Computed values

| crystal | system | method | remark | vertical transition level for charge +1 to 0 above the VBM of 4H-SiC [eV] | energy gained by relaxing the defect in charge state 0 from the geometry of charge state +1 [eV] | vertical transition level for charge 0 to +1 above the VBM of 4H-SiC [eV] | energy gained by relaxing the defect in charge state +1 from the geometry of charge state 0 [eV] | configuration coordinate displacement ΔQ for the +1/0 transition [amu^½ Å] |
|---|---|---|---|---|---|---|---|---|
| a Si vacancy near the interface of SiO2 on 4H-SiC(11-20) | 5.3 Å into the 4H-SiC from interface 2, at a site bonded to 4 C | hybrid DFT (HSE06) | one site in one model; the defect moves or rebonds away from this site; this method missed its lab check; includes rebonding | 2.65 | 0.72 | 1.33 | 0.60 | 11.4 |